At the DFT (PBEsol) level, Si2CO6 in C2, monoclinic shows a mean atomic volume of 10 Å³/atom. At the DFT-LDA level, TiSi2O6 in C222, orthorhombic (uniaxial [010] strain of -1.6%) shows a mean atomic volume of 15 Å³/atom. According to SevenNet-l3i5 (machine-learned potential), Pd7AuIn4 in P-6m2, hexagonal (at 8 GPa) has a mean atomic volume of 17 Å³/atom. At the DFT (PBEsol) level, Ni3Sn2Bi2 in Cm, monoclinic (biaxial ε∥ = -2%, (010) plane) shows a mean atomic volume of 19 Å³/atom.